| Crystal | System | Theory | Remark | Barrier height ΔE‡ referenced to the adsorbed reactant state [eV] | E_TS relative to the separated reactants [eV] | Reverse barrier [eV] |
|---|---|---|---|---|---|---|
| bare α-quartz SiO2(0001), closed by siloxane bridges | reaction H2 → H* + H* (dissociative adsorption), 1.44 nm² cell | HSE06-D3(BJ)//r2SCAN+rVV10 with a CCSD(T) cluster correction | r2SCAN+rVV10 missed its lab check on barriers; another bond may react more easily; may be largely strain | 3.31 | 3.26 | 0.73 |